Crystal & Space group & Case & Method & Remark & Stretching force constant between Ni and B (the 4 nearest B) [eV/Å²] & Stretching force constant between Ni and P (the 2 nearest P) [eV/Å²] & Stretching force constant between Ni and P (the 3rd to 6th nearest P) [eV/Å²] \\
\hline
zinc-blende boron monophosphide & F$\bar{4}$3m & Ni interstitial, charge +1, 1 unpaired electron & DFT-r2SCAN & sensitive to a small gap between the defect's levels & 6.2 & 3.6 & 3.0 \\